Simulation summary

formula & space group & system & measured & functional & remark & result \\
\hline
Ag2CdSiS2Se2 & Fmm2 & (110) surface, 8.5 Å film & - & r²SCAN & - & ionization potential (IP) 5.79 eV \\
rhombohedral perovskite lanthanum gallium oxide & - & - & LaGaO3 (orthorhombic perovskite, Pnma): band gap 4.4 eV & HSE & - & calculated energy band gap 5.47 eV \\
TaNb6MoC4 & P3m1 & neutral Nb vacancy (site 5 of 6), 48-atom cell & - & HSE & - & DOS within ~0.4 eV of E$_{F}$ 0.329 states/eV per atom \\
Sc3SnN2 & P63/mmc & C substituting for N, 1 in 12 & - & GGA-PBEsol & - & DOS within ~0.4 eV of E$_{F}$ 0.264 states/eV per atom \\
Nb4W3Mo4 & - & (110) film, about 9 Å thick (on the ordered crystal's own axes) & - & HSEsol & - & DOS within ~0.2 eV of E$_{F}$ 0.573 states/eV per atom \\
Ce$_{5}$Si$_{3}$ & I4/mcm, no. 140 & gallium-for-silicon substitution (Ga$_\text{Si}$) (10-fold site), on 1 of 12 sublattice sites & - & r²SCAN & doubtful: it includes the strain energy of another functional's geometry & ΔE$_{sub}$ 0.48 eV \\
Ta$_{6}$C$_{5}$ & C2/m, no. 12 & - & - & PET-MAD-S 1.6 (machine-learned potential) & - & cell volume per atom 12.0 A^3/atom \\
CsAuTeSe$_{2}$ & C2/c, no. 15 & (001) surface, 3.6 Å thick film & - & r²SCAN & - & calculated direct gap E$_{g}$,dir 2.132 eV \\
HfSn3S5Se3 & Pm & neutral Se vacancy (next to 1 Hf and 2 Sn), 36-atom cell, from the pure elements & - & rVV10 & - & E$_{form}$ 1.27 eV \\
chalcostibite copper antimony disulphide & Pnma, no. 62 & tungsten-for-copper substitution (W$_\text{Cu}$), on 1 of 8 sublattice sites & undoped CuSbS2 (Pnma): band gap 1.5 eV & r2SCANh & doubtful: the k-points may have missed a band edge, or a crossing of bands & calculated widest band gap in the vicinity of the Fermi level 0.207 eV; calculated energy gap between occupied and unoccupied states 0.207 eV \\
CaAuAl & P4/nmm, no. 129 & tin-for-aluminum substitution (Sn$_\text{Al}$), on 1 of 8 sublattice sites & - & r2SCAN+SOC & - & DOS within ~0.4 eV of E$_{F}$ 0.415 states/eV per atom \\
RhSn$_{4}$ & I4$_{1}$/acd, no. 142 & (001) surface, 17.4 Å thick film & - & HSE & - & calculated energy band gap 0.00 eV \\
ZnSb$_{2}$ & P2$_{1}$/c, no. 14 & (001) surface, 12.9 Å thick film & - & HSE & - & electron affinity χ 4.04 eV \\
AgCu4Bi & F-43m & Pd substituting for Cu, 1 in 16 & - & HSE & - & DOS within ~0.4 eV of E$_{F}$ 0.216 states/eV per atom \\
Sc4GaN5 & Immm & (010) surface, 6.7 Å film & - & HSE & - & ionization potential (IP) 4.30 eV \\
KPbP & P6$_{3}$mc, no. 186 & (11$\bar{2}$0) surface, 8.3 Å thick film & - & SCAN+rVV10 & doubtful: it includes the strain energy of another functional's geometry & surface energy σ 0.55 J/m^2 \\